formula	symmetry	theory	bulk modulus [GPa]
Cu3Ga2(SeO3)6	#14	DFT-r2SCAN	61
HfTi3N2 (hafnium titanium nitride)	#38	DFT-r2SCAN	210
Ta2Pt3S8 (tantalum platinum sulfide)	#55	r²SCAN+rVV10	42
Ta4Nb3V	P4/mmm	DFT-r2SCAN	181
Pd2Se3 (palladium selenide)	#63	r²SCAN+rVV10	34
MgCdSi2P4	#82	DFT-r2SCAN	81
Ag2ZnSiTeS3	#8	DFT-r2SCAN	60
Ba2TmNbO6	Fm-3m	r²SCAN+rVV10	160
post-perovskite NaIrO3	-	DFT-PBEsol	105
Ta-Mo-Ir compound Ta2MoIr	#131	DFT-r2SCAN	269
Mg4Mn5Te3O18	#15	r²SCAN+U	117
Pd4GeSb	#62	DFT-r2SCAN	140
(H3O)4HfNbF12	P-1	r²SCAN+rVV10	17
Y-Pd-Ga compound Y2Pd5Ga5	#47	DFT-r2SCAN	125
Mg16Co15PtGe16 (magnesium cobalt platinum germanide)	#121	DFT-r2SCAN	87
Rb-Cu-In compound RbCuIn6	#123	DFT-r2SCAN	39
Sm2Ta3O8S2	#55	DFT-r2SCAN	157
HoNiSi	Pnma	DFT-r2SCAN	121
RaTaO2N	#123	r²SCAN+rVV10	203
B2 TiRu	-	DFT-r2SCAN	230
Ga7AlSb8	F-43m	DFT-r2SCAN	54
Ti2As	I4/mmm	DFT-r2SCAN	144
V2Cr2C3	C2/m	DFT-r2SCAN	200
Cd2BeO3	Cmc21	DFT-r2SCAN	138